Simulation summary

ZnSe [F4̄3m, No. 216], Frank partial at the edge of a vacancy-type faulted loop, (111) stacking fault bounded by 1/3⟨111⟩ partials running along ⟨110⟩, minimum-energy core found, arrayed dipoles with a core-to-core spacing of 17 Å; DFT-r2SCAN (remark: not checked against measurements); shortest Zn-Se bond length at the Se core 2.34 Å; longest Zn–Se bond length in the Se dislocation core 2.63 Å; homonuclear Se-Se bond length, Se core 2.44 Å